{"formula": "Nb6Zn7", "sg": "R-3m", "xc": "r²SCAN", "rms displacement along one axis at 298 K (Nb) [Å]": 0.062, "rms displacement along one axis at 298 K (Zn) [Å]": 0.071}
{"formula": "stannite Cu2CdSnSe4", "xc": "r²SCAN", "mean on site force constant (Cu) [N/m]": 57, "mean on site force constant (Cd) [N/m]": 82, "mean on site force constant (Sn) [N/m]": 170, "mean on site force constant (Se) [N/m]": 122}
{"formula": "Al6C3N2", "sg": "R-3m", "case": "holes", "xc": "r2SCAN+SOC", "remark": "The undoped crystal's own electrons and holes change the coefficient by 10 μV/K or more up to 10²⁰ per cm³ at 300 K, up to 10²¹ at 600 K and up to 10²¹ at 900 K, and the second set's often at heavier doping and lower temperature too. Those values, of which some even have their sign reversed, hang on the gap, and on giving electrons and holes the same relaxation time. r2SCAN can close a real gap. HSE06 gives these bands a gap of 0.40 eV", "highest power factor over relaxation time (300 K) [×10¹⁰ W/(m K² s)]": 6.8, "highest power factor over relaxation time (600 K) [×10¹⁰ W/(m K² s)]": 12, "highest power factor over relaxation time (900 K) [×10¹⁰ W/(m K² s)]": 11}
{"formula": "Cs4B9S9", "sg": "P-1", "xc": "HSE", "electronic permittivity": 3.29, "refractive index": 1.82, "birefringence": 0.068, "reflectance below the gap": 0.084, "electronic polarisability [Å³ per formula unit]": 56.3}
{"formula": "YAgP2S6", "sg": "P-31c", "xc": "r2SCAN+rVV10", "mean on site force constant (Ag) [N/m]": 15, "mean on site force constant (Y) [N/m]": 142, "mean on site force constant (P) [N/m]": 373, "mean on site force constant (S) [N/m]": 150}
{"formula": "La6RhO12", "sg": "R-3", "xc": "HSE", "electronic permittivity": 5.35, "refractive index": 2.31, "birefringence": 0.107, "reflectance below the gap": 0.157, "electronic polarisability [Å³ per formula unit]": 42.9}
{"formula": "3R delafossite YCuO2", "xc": "r²SCAN", "band gap's slope at 300 K [meV/K]": -0.58, "band gap's zero point shift [meV]": -290, "band gap's shift at 300 K [meV]": -404, "band gap's change from 0 to 300 K [meV]": -114, "mean electronic permittivity": 4.60}
{"formula": "CaPdVO5", "sg": "P-1", "case": "at 300 K", "xc": "r²SCAN", "frequency below which heat is carried (50%) [cm-1]": 64, "frequency below which heat is carried (90%) [cm-1]": 314}
{"formula": "CaAl2Ge2O8", "sg": "P-3", "xc": "r²SCAN", "volume [Å³/atom]": 13.7}
{"formula": "CsK2Fe3(P2O7)2Cl", "sg": "P-1", "xc": "r2SCAN+U", "remark": "without LO-TO splitting", "highest zone-center phonon frequency [cm-1]": 1254}
{"formula": "Co7NiSi16", "sg": "Fm-3m", "case": "at 600 K", "xc": "r²SCAN", "frequency below which heat is carried (50%) [cm-1]": 112, "frequency below which heat is carried (90%) [cm-1]": 268}
{"formula": "Na5Co2S4Br", "sg": "I4mm", "xc": "r²SCAN", "formation energy [eV/atom]": -1.12}